{"compound": "Au12CuIn3", "space_group": "Amm2", "system": "neutral In-on-Au antisite (site 3 of 7), 32-atom cell", "method": "r2SCAN meta-GGA", "mean radial displacement of the defect's first coordination shell (positive outward) [angstrom]": 0.021, "maximum host-atom displacement [angstrom]": 0.153}
{"compound": "Ni3CuAl4", "space_group": "Pmmm", "system": "neutral Ni-on-Cu antisite, 32-atom cell", "method": "r2SCAN meta-GGA", "remark": "doubtful: the result may have an error that comes from the set-up or the analysis", "mean radial displacement of the defect's first coordination shell (positive outward) [angstrom]": -0.015}
{"compound": "Y4RuIr2", "space_group": "R-3m", "system": "neutral Y vacancy (7-fold site), 28-atom cell", "method": "r2SCAN meta-GGA", "mean radial displacement of the defect's first coordination shell (positive outward) [angstrom]": 0.063, "maximum host-atom displacement [angstrom]": 0.304}
{"compound": "tetragonal VZn2Ga", "space_group": "P4/mmm, tetragonal", "system": "neutral point defect Va_Ga, 32-atom cell", "method": "r2SCAN meta-GGA", "mean radial displacement of the defect's first coordination shell (positive outward) [angstrom]": -0.045, "maximum host-atom displacement [angstrom]": 0.104}
{"compound": "orthorhombic Nb8Al", "space_group": "Fmmm, orthorhombic", "system": "neutral point defect Va_Nb (next to 1 Al and 13 Nb), 36-atom cell", "method": "r2SCAN meta-GGA", "mean radial displacement of the defect's first coordination shell (positive outward) [angstrom]": -0.034, "maximum host-atom displacement [angstrom]": 0.325}
{"compound": "In2GaAl3As6", "space_group": "P3m1", "system": "neutral Al vacancy (site 1 of 3), 36-atom cell", "method": "r2SCAN meta-GGA", "mean radial displacement of the defect's first coordination shell (positive outward) [angstrom]": -0.561, "maximum host-atom displacement [angstrom]": 2.106}
{"compound": "monoclinic SrAlVO5", "space_group": "C2/c, monoclinic", "system": "neutral point defect Va_O (4-fold site), 32-atom cell", "method": "r2SCAN meta-GGA", "remark": "doubtful: the result may have an error that comes from the set-up or the analysis", "mean radial displacement of the defect's first coordination shell (positive outward) [angstrom]": 0.195}
{"compound": "WMo3S6Te2", "space_group": "Pm", "system": "neutral S vacancy (site 2 of 6), 24-atom cell", "method": "r2SCAN+rVV10", "mean radial displacement of the defect's first coordination shell (positive outward) [angstrom]": -0.035, "maximum host-atom displacement [angstrom]": 0.083}
{"compound": "rhombohedral Zr3V2C5", "space_group": "R-3m, rhombohedral", "system": "neutral point defect Va_Zr (site 1 of 2), 40-atom cell", "method": "r2SCAN meta-GGA", "mean radial displacement of the defect's first coordination shell (positive outward) [angstrom]": 0.064, "maximum host-atom displacement [angstrom]": 0.160}
{"compound": "cubic Fe2NiGa", "space_group": "F-43m, cubic", "system": "neutral point defect Fe_Ga, 32-atom cell", "method": "DFT (PBEsol)", "mean radial displacement of the defect's first coordination shell (positive outward) [angstrom]": -0.033, "maximum host-atom displacement [angstrom]": 0.069}
{"compound": "tetragonal FeIr4Al3", "space_group": "P4/mmm, tetragonal", "system": "neutral point defect Va_Al (site 2 of 3), 32-atom cell", "method": "r2SCAN meta-GGA", "mean radial displacement of the defect's first coordination shell (positive outward) [angstrom]": -0.004, "maximum host-atom displacement [angstrom]": 0.056}
{"compound": "Sc3Co2Zn3", "space_group": "P-62m", "system": "neutral Zn-on-Sc antisite, 24-atom cell", "method": "r2SCAN meta-GGA", "mean radial displacement of the defect's first coordination shell (positive outward) [angstrom]": -0.084, "maximum host-atom displacement [angstrom]": 0.192}
{"compound": "tetragonal ScCu4P2", "space_group": "P42/mnm, tetragonal", "system": "neutral point defect P_Cu, 28-atom cell", "method": "r2SCAN meta-GGA", "mean radial displacement of the defect's first coordination shell (positive outward) [angstrom]": 0.041, "maximum host-atom displacement [angstrom]": 0.445}
{"compound": "tetragonal Au2Zn2In", "space_group": "P4/mbm, tetragonal", "system": "neutral point defect Va_In, 30-atom cell", "method": "r2SCAN meta-GGA", "mean radial displacement of the defect's first coordination shell (positive outward) [angstrom]": -0.378, "maximum host-atom displacement [angstrom]": 0.872}
{"compound": "orthorhombic LiBC2O4F2", "space_group": "Cmcm, orthorhombic", "system": "neutral point defect Va_O (site 1 of 2), 40-atom cell", "method": "HSE06 hybrid DFT", "mean radial displacement of the defect's first coordination shell (positive outward) [angstrom]": -0.266, "maximum host-atom displacement [angstrom]": 0.539}
{"compound": "LaRh2B2N", "space_group": "I4/mmm", "system": "neutral La vacancy, 30-atom cell", "method": "r2SCAN meta-GGA", "mean radial displacement of the defect's first coordination shell (positive outward) [angstrom]": 0.104, "maximum host-atom displacement [angstrom]": 0.105}
{"compound": "monoclinic Zr3TiMoC5", "space_group": "Cm, monoclinic", "system": "neutral point defect Va_C (site 3 of 5), 30-atom cell", "method": "DFT (PBEsol)", "mean radial displacement of the defect's first coordination shell (positive outward) [angstrom]": 0.122, "maximum host-atom displacement [angstrom]": 0.158}
{"compound": "cubic W3Ag", "space_group": "Pm-3m, cubic", "system": "neutral point defect Ag_W, 32-atom cell", "method": "r2SCAN meta-GGA", "mean radial displacement of the defect's first coordination shell (positive outward) [angstrom]": 0.024, "maximum host-atom displacement [angstrom]": 0.059}
{"compound": "tetragonal Fe5GaGe2", "space_group": "I4/mmm, tetragonal", "system": "neutral point defect Ge_Ga, 32-atom cell", "method": "DFT (PBEsol)", "mean radial displacement of the defect's first coordination shell (positive outward) [angstrom]": -0.027, "maximum host-atom displacement [angstrom]": 0.028}
{"compound": "hexagonal LiBaP", "space_group": "P63/mmc, hexagonal", "system": "neutral point defect Va_P, 24-atom cell", "method": "r2SCAN meta-GGA", "mean radial displacement of the defect's first coordination shell (positive outward) [angstrom]": 0.190, "maximum host-atom displacement [angstrom]": 0.190}
{"compound": "triclinic Pt4SSe5Te2", "space_group": "P1, triclinic", "system": "neutral point defect Pt_Se (site 3 of 5), 24-atom cell", "method": "r2SCAN+rVV10", "mean radial displacement of the defect's first coordination shell (positive outward) [angstrom]": -0.056, "maximum host-atom displacement [angstrom]": 0.191}
{"compound": "triclinic H2CuFe2As2O10", "space_group": "P-1, triclinic", "system": "neutral point defect Va_O (next to 1 As and 1 Fe), 34-atom cell", "method": "r2SCAN meta-GGA", "remark": "not the ground state", "mean radial displacement of the defect's first coordination shell (positive outward) [angstrom]": 0.002, "maximum host-atom displacement [angstrom]": 0.216}
{"compound": "K2IrBr6", "space_group": "Fm-3m", "system": "neutral Ir vacancy, 36-atom cell", "method": "r2SCAN meta-GGA", "mean radial displacement of the defect's first coordination shell (positive outward) [angstrom]": 0.153, "maximum host-atom displacement [angstrom]": 0.470}
{"compound": "tetragonal MnFe9Co2", "space_group": "P4/mmm, tetragonal", "system": "neutral point defect Va_Fe (site 1 of 4), 24-atom cell", "method": "r2SCAN meta-GGA", "mean radial displacement of the defect's first coordination shell (positive outward) [angstrom]": -0.106, "maximum host-atom displacement [angstrom]": 0.124}
{"compound": "orthorhombic Ru3Co3Ge2Si4", "space_group": "Amm2, orthorhombic", "system": "neutral point defect Va_Ru (next to 2 Co, 4 Ge, 4 Ru and 4 Si), 36-atom cell", "method": "r2SCAN meta-GGA", "mean radial displacement of the defect's first coordination shell (positive outward) [angstrom]": -0.048, "maximum host-atom displacement [angstrom]": 0.177}
{"compound": "triclinic Sb2SnSe5", "space_group": "P1, triclinic", "system": "neutral point defect Va_Se (site 2 of 5), 32-atom cell", "method": "r2SCAN+D3(BJ)", "mean radial displacement of the defect's first coordination shell (positive outward) [angstrom]": -0.370, "maximum host-atom displacement [angstrom]": 0.709}
{"compound": "monoclinic Zn7S4Se3", "space_group": "Cm, monoclinic", "system": "neutral point defect Va_S (site 4 of 4), 28-atom cell", "method": "HSE06 hybrid DFT", "mean radial displacement of the defect's first coordination shell (positive outward) [angstrom]": -0.177, "maximum host-atom displacement [angstrom]": 0.661}
{"compound": "MgGa2HfO6", "space_group": "R3", "system": "neutral O vacancy (site 2 of 2), 40-atom cell", "method": "r2SCAN meta-GGA", "mean radial displacement of the defect's first coordination shell (positive outward) [angstrom]": -0.076, "maximum host-atom displacement [angstrom]": 0.590}
{"compound": "Al5N4P", "space_group": "I-4m2", "system": "neutral P vacancy, 50-atom cell", "method": "r2SCAN meta-GGA", "mean radial displacement of the defect's first coordination shell (positive outward) [angstrom]": -0.151, "maximum host-atom displacement [angstrom]": 0.313}
{"compound": "tetragonal SrIrGe3", "space_group": "I4mm, tetragonal", "system": "neutral point defect Va_Sr, 25-atom cell", "method": "r2SCAN meta-GGA", "mean radial displacement of the defect's first coordination shell (positive outward) [angstrom]": -0.069, "maximum host-atom displacement [angstrom]": 0.161}
{"compound": "hexagonal MoNi3", "space_group": "P63/mmc, hexagonal", "system": "neutral point defect Mo_Ni, 24-atom cell", "method": "r2SCAN meta-GGA", "mean radial displacement of the defect's first coordination shell (positive outward) [angstrom]": 0.038, "maximum host-atom displacement [angstrom]": 0.082}
{"compound": "rhombohedral Zr5P2S4", "space_group": "R-3m, rhombohedral", "system": "neutral point defect Va_Zr (site 3 of 3), 33-atom cell", "method": "r2SCAN+D3(BJ)", "mean radial displacement of the defect's first coordination shell (positive outward) [angstrom]": -0.045, "maximum host-atom displacement [angstrom]": 0.220}